Computed values

formula; space group; case; functional; remark; result; measured
CdZn2SSe2; Cm; -; PBEsol; -; atomic volume 23.1 Å^3/atom; -
YAg5; F-43m; neutral Y vacancy, Ag-rich case, periodic cell with 24 atoms; PBEsol; -; energy of formation 2.09 eV; -
Sc2ZrO; Cmmm; (100) surface, 4.8 Å film; r2SCAN; -; specific surface energy 1.29 J m⁻²; -
silver tetraiodomercurate(II) (Ag2HgI4); I-42m; (101) slab, film 5.7 angstroms in thickness; HSE06; -; E_vac − E_CBM 3.60 eV; -
In4Al4P7As; Pm; -; r2SCAN; -; "calculated maximum gap around the Fermi energy 1.562 eV; calculated electronic gap between occupied and empty levels 1.562 eV"; -
Fe2CoPtNi2; P4mm; (110) slab, film 3.6 angstroms in thickness; HISS; -; work function φ 4.28 eV; -
Y5Ni2Bi; Fmmm; neutral Bi vacancy, 32-atom cell; vdW-DF2; -; electronic density of states near the Fermi level (within about 0.4 eV) 1.106 states/eV per atom; -
Sn5Ge7; P3; -; OFR2; -; electronic density of states near the Fermi level (within about 0.4 eV) 0.098 states/eV per atom; -
CsCu5Se3; Pmma; (100) slab, film 19.8 angstroms in thickness; SevenNet-l3i5 (machine-learned potential); -; specific surface energy 0.27 J m⁻²; -
KPO2H2; C2/c; neutral H vacancy, calculated in a cell of 24 atoms; r2SCAN+D3(BJ)-ATM; -; net μ_spin per cell 1 Bohr magnetons; -
AuGaSe2; P4_2/m; (101) slab, film 4.4 angstroms in thickness; PBEsol; -; E_vac − E_CBM 3.87 eV; -
WIr5Al4; P4/mmm; -; r2SCAN; -; electronic density of states near the Fermi level (within about 0.2 eV) 0.210 states/eV per atom; -
A15 Ti3Au; -; -; r2SCAN; -; a 5.087 Å; a = 5.094 Å (A15)
Pt2AuCu; P63/mmc; -; r2SCAN; -; electronic density of states near the Fermi level (within about 0.4 eV) 0.576 states/eV per atom; -
RhAl3; P6_3/mmc; Ga on the Al site (3-fold site), on 1 of 24 sublattice sites; SG4; -; electronic density of states near the Fermi level (within about 0.4 eV) 0.230 states/eV per atom; -
rock-salt hafnium mononitride; -; Ni on the Hf site, on 1 of 16 sublattice sites; r2SCAN-L; doubtful: it includes the strain energy of another functional's geometry; substitution energy E_sub 2.77 eV; -
VNi; -; (110) film, about 9 Å thick ({100} on the underlying cubic axes); PBEsol; -; work function φ 4.40 eV; -
Co3Pd4Ni; P-6m2; -; r2SCAN; -; "electronic density of states near the Fermi level (within about 0.4 eV) 0.983 states/eV per atom; electron spin polarization in an energy window around EF -69.68 %; largest on-site spin moment 2.218 Bohr magnetons"; -
ScHfTi2Sb2; I4mm; -; r2SCAN; -; electronic density of states near the Fermi level (within about 0.4 eV) 0.783 states/eV per atom; -
YRhGe; Pnma; (110) surface, 7.2 Å film; HISS; doubtful: it includes the strain energy of another functional's geometry; specific surface energy 1.76 J m⁻²; -
Zn6S3SeTe2; Cm; neutral Zn vacancy (site 3 of 6), calculated in a cell of 24 atoms; TASK; -; "calculated maximum gap around the Fermi energy 2.717 eV; calculated electronic gap between occupied and empty levels 0.000 eV"; -
Mg3La; P6_3/mmc; (0001) slab, film 5.2 angstroms in thickness; vdW-DF-C09; -; electronic density of states near the Fermi level (within about 0.2 eV) 1.210 states/eV per atom; -
V8Au; I4/mmm; (110) slab, film 18.8 angstroms in thickness; r2SCAN+SOC; doubtful: it includes the strain energy of another functional's geometry; specific surface energy 3.22 J m⁻²; -
Ta6Zn7; R-3m; (10-11) surface, 4.3 Å film; r2SCAN; -; specific surface energy 2.43 J m⁻²; -